We ran r²SCAN+rVV10 on UO2(OH)2 (Cmce) and found that its energy above the hull (EAH) is 0.0 meV atom⁻¹, its energy of cohesion is 5.47 eV/atom, its density ρ is 6.87 g/cm^3 and its formation energy E_f calculated with spin–orbit coupling (SOC) is -2.333 eV/atom. As measured, it has a density of 6.73 g/cm³ (α) and a formation enthalpy of -365.2 kcal/mol, or -2.262 eV/atom (α, 298 K).
We ran r²SCAN+U on MnCrO4 (Cmcm) (at 300 K) and found that its median MFP of heat-carrying phonons is 23 nm, its median speed of heat-carrying phonons is 3.0 km s⁻¹ and its median relaxation time τ of the heat carriers is 7.5 ps.
When monoclinic Bi2Ge3S6 (C2/m, no. 12) is calculated with DFT (r2SCAN) (remark: has imaginary modes), the frequency of the most unstable phonon mode is -92 cm^-1, the maximum phonon frequency is 300 cm^-1 and the maximum ω_LO(Γ) is 298 cm^-1.
When the F 1s photoelectron line of monoclinic BeF6HoK (P2_1/m, no. 11) is calculated with hybrid DFT (HSE06), the core-level binding energy referenced to the VBM is 679.43 eV.